DFT results

formula & case & method & remark & result \\
\hline
β-Mn$_{3}$Al$_{9}$Si & Cd substituting for Al (13-fold site), substituted fraction x = 1/18 & r2SCAN+rVV10 & doubtful: the moment doesn't fit the electron count, so bands are partly filled on this k-mesh & net spin moment of the cell 10.77 μB; largest spin moment on one atom 2.120 μB \\
beta-lead(IV) oxide & Sr substituting for Pb, substituted fraction x = 1/8 & PBEsol+SOC & - & net spin moment of the cell 2 μB; largest spin moment on one atom 0.439 μB; largest orbital moment on one atom, in size 0.003 μB \\